According to DFT-LDA, Sn<sub>4</sub>AtI<sub>7</sub> (Cm) has an E<sub>form</sub> of -0.80 eV atom⁻¹. According to BEEF-vdW, Cr<sub>3</sub>Mg<sub>4</sub>Al<sub>4</sub> (Cm) (remark: doubtful: it includes the strain energy of another functional's geometry) has an E<sub>form</sub> of 0.13 eV atom⁻¹. At the HISS level, In6GaAs7 (R3) shows a calculated bandgap energy of 0.92 eV. According to DFT (r2SCAN), Ni<sub>7</sub>Cu<sub>2</sub> (C2/m) (at the lattice parameters of Pd<sub>7</sub>Cu<sub>2</sub>) has a total magnetic moment per atom of 0.62 Bohr magnetons per atom.